First-principles data

compound & space group & case & functional & remark & result \\
\hline
alpha-LiAlO2 & R-3m & (11-20) surface, 4.2 Å film & PBE & - & ionisation energy 5.26 eV \\
GeBiSbSe4 & R3m & neutral Se-on-Sb antisite, 28-atom cell, from the pure elements & LDA & doubtful: it includes the strain energy of another functional's geometry & ΔE$_{f}$ 1.39 eV \\
GaPSe$_{4}$(100) slab & #82 & 6.0 Å thin film & PBE & - & electron affinity (EA) 4.17 eV \\
ordered Hf$_{0.5}$Zr$_{0.25}$Ti$_{0.25}$S$_{0.5}$Se$_{1.5}$ & #8 & - & rev-vdW-DF2 & - & theoretical band gap E$_{g}$ 0.00 eV \\
gallium(010) slab & #64 & 11.6 Å thin film & PBE & doubtful & density of states within about 0.2 eV of the Fermi energy 0.566 states/eV per atom \\
ScZr$_{3}$Si$_{4}$ & #44 & - & PBE & - & ΔE$_{f}$ -0.92 eV per atom \\
Pd4Au3Ag2In3 & Imm2 & (010) surface, 18.9 Å film & PBE & - & γ$_{surf}$ 0.93 J m⁻² \\
In$_{2}$AlSb$_{3}$(100) slab & #119 & 4.6 Å thin film & r2SCAN & - & ionisation energy 5.08 eV \\